At the ωB97M-V/SMD//B3LYP-D4 with no outer waters level, the C3H8NO2⁺ cation in water (singlet, protonated at amine N and carboxyl O; ligand, in any protonation state: β-alaninate) shows a HOMO energy of -11.017 eV, an E(LUMO) (may correspond to a diffuse state) of 0.898 eV, a continuum-model energy of solvation of -309.4 kJ mol⁻¹ and an electric dipole moment with respect to the center of mass of 8.75 D.